Formula & Space group & System & Theory & Result \\
\hline
CrMgF$_5$ & C2/c & ↑↓↑↓ spin order & WC & maximum local spin moment 2.311 μ_B; E − E(FM start) 3.361 meV per Cr atom \\
DyCsSe2 & R-3m & on the lattice of DyTlSe2 & PBEsol+U+SOC & maximum local spin moment 4.853 μ_B; magnitude of the largest atomic orbital magnetic moment 1.364 μ_B \\